Computed values

formula; functional; Si-I distance in the transition state (breaking bond) [Å]; magnitude of the transition state's imaginary frequency (rigid slab) [cm-1]; net Bader charge on the adsorbate in the transition state [e]; zero-point correction to the forward barrier [eV]
dissociation of adsorbed SiClI into adsorbed SiCl and I on the Co/Si-terminated CoSi(100) surface; rev-vdW-DF2; 3.41; 30; -0.30; -0.01